## gillespite II (BaFeSi<sub>4</sub>O<sub>10</sub>), T = 300 K
r2SCAN+U results
lattice thermal conductivity within one 100 nm grain (a): 1.8 W/(m K)

## interface of In<sub>0.25</sub>Al<sub>0.5</sub>Ga<sub>0.25</sub>N with In<sub>x</sub>Ga<sub>1−x</sub>N (x = 0.0625), pseudomorphic on GaN(0001)
HSE06+SOC results
remark: the electron barrier from the first layer into the second missed its lab check
electron barrier from the first layer into the second: 0.017 eV
theoretical first layer's gap: 3.125 eV

## Rb8I3Br4 (space group C2/m)
r2SCAN+rVV10 results
energy above hull: 36 meV/atom
cohesive energy: 2.84 eV/atom
density: 3.24 g/cm³
formation energy with spin-orbit coupling: -1.700 eV/atom

## K<sub>3</sub>As (space group P6<sub>3</sub>/mmc)
r2SCAN+SOC results
remark: The undoped crystal's own electrons and holes change the coefficient by 10 μV/K or more up to 10¹⁹ per cm³ at 600 K and up to 10²⁰ at 900 K, and the second set's often at heavier doping and lower temperature too. Those values, of which some even have their sign reversed, hang on the gap, and on giving electrons and holes the same relaxation time. r2SCAN usually makes a gap too narrow. HSE06 gives these bands a gap of 0.71 eV; The holes are so heavy that they may hop rather than move in bands, which the calculation assumes
undoped Seebeck coefficient with scattering by density of states (300 K): -768 μV/K

## CoAu<sub>2</sub>Zn<sub>8</sub> (space group Immm)
DFT (r2SCAN) results
field gradient's asymmetry (Co): 0.61
field gradient Vzz (Au): 11.4 ×10²¹ V/m²
field gradient's asymmetry (Au): 0.47

## PtF<sub>4</sub> (space group Fdd2)
DFT (r2SCAN) results
rms displacement along one axis at 0 K (Pt): 0.030 Å
rms displacement along one axis at 0 K (F): 0.063 Å

## SrRuO<sub>4</sub> (space group I4<sub>1</sub>/amd)
r2SCAN+SOC results
orbital moments (spins along c, Ru): -0.058 μB
orbital moments (spins along c, O): 0.005 μB
orbital moments (spins along a, Ru): -0.044 μB
orbital moments (spins along a, O): 0.005 μB

## LaIrIn<sub>3</sub> (space group Pnma)
DFT (r2SCAN) results
field gradient Vzz (Ir): 3.77 ×10²¹ V/m²
field gradient's asymmetry (Ir): 0.05

## LuNpON (space group Pmma)
DFT (r2SCAN) results
formation energy: -2.29 eV/atom

## In<sub>4</sub>Te<sub>3</sub> (space group Pnnm)
r2SCAN+SOC results
remark: The undoped crystal's own electrons and holes change the coefficient by 10 μV/K or more up to 10¹⁸ per cm³ at 600 K and up to 10¹⁹ at 900 K, and the second set's often at heavier doping and lower temperature too. Those values, of which some even have their sign reversed, hang on the gap, and on giving electrons and holes the same relaxation time. r2SCAN usually makes a gap too narrow. HSE06 gives these bands a gap of 0.44 eV
undoped Seebeck coefficient (b, 900 K): -13 μV/K

## C10H20MnO12 (space group P-1)
r2SCAN+SOC results
magnetic anisotropy constant: 0.0021 MJ/m³
magnetic anisotropy energy: 0.0047 meV per magnetic atom

## Mg4CdTe5 (space group P3m1), electrons
HSE06+SOC results
highest power factor over relaxation time (with a coefficient of at least 100 microvolt per K, 900 K): 4.3 ×10¹⁰ W/(m K² s)

## amorphous HfSiO<sub>4</sub>, Au interstitial, averaged over sites
hybrid DFT (HSE06) results
remark: this method missed its lab check; a learned potential made the glass; often inside a band
vertical level above valence band (charge +1 to +2): -0.43 eV
vertical level below conduction band (charge +1 to +2): 6.39 eV

## Ba4TiIr2O10 (space group Cmc21)
DFT (r2SCAN) results
field gradient's asymmetry (Ti): 0.16

## Zr<sub>4</sub>InN (space group P2/m)
DFT (r2SCAN) results
lowest plasmon: 14.74 eV

## LaMg(100) on top of tantalum nitride (11-20) [P-62m]
r2SCAN+rVV10 results
work of separation: 2.54 J/m²
contact potential: -2.55 eV